First-principles data

r2SCAN meta-GGA gives GePdPtSi3V6 [Pm, No. 6] a ΔE_f of -0.4 eV/atom.
r2SCAN+SOC predicts that a sheet of As2SSe2 [R-3m] (1 layer) (remark: doubtful: it includes the strain energy of another functional's geometry) has a ΔE_f of -0.1 eV/atom.
DFT-LDA predicts that Ag3Al2Cu3Ni2 [Pm, No. 6] (remark: doubtful: it includes the strain energy of another functional's geometry) has a ΔE_f of 0.1 eV/atom.
rSCAN predicts that In2Ti3V [Amm2, No. 38] (remark: doubtful: it includes the strain energy of another functional's geometry) has a ΔE_f of -0.2 eV/atom.